{"compound": "β-Si3N4(0001) termination carrying 6.0 NH2 + 6.0 NH per nm²", "system": "F atom (bonded to Ta; accepting an H bond from N; one of 5 alike) of intact adsorbed TaF5, surface coverage 0.67 nm⁻²", "method": "HSE06 ΔSCF on r²SCAN+rVV10 geometries", "remark": "not checked against measurements", "F 1s chemical shift referenced to gas-phase TaF5, mean of 5 F bonded to Ta [eV]": -3.50}